Within HSE06 ΔSCF on r2SCAN geometries, a Zn atom (neighbours O at 1.98, 2.05, 2.09 and 2.33 Å; H at 1.74 Å; nearest metal In at 3.10 Å; 1.74 Å from the defect) at interstitial H (charge -1; as H on metal; nearest metals Zn at 1.7 Å, In at 2.0 Å, Zn at 2.1 Å, Ga at 2.7 Å and Ga at 3.4 Å) in melt-quenched amorphous InGaZnO4 (quench rate 270 K/ps) (remark: not checked against measurements; a learned potential made the glass; usually not the lowest form at this charge; without the cell's charged background, about 0.2 eV higher per unit of positive charge) is found to have a XPS chemical shift ΔEb of the Zn 2p level relative to its mean in the defect-free film of 0.23 eV.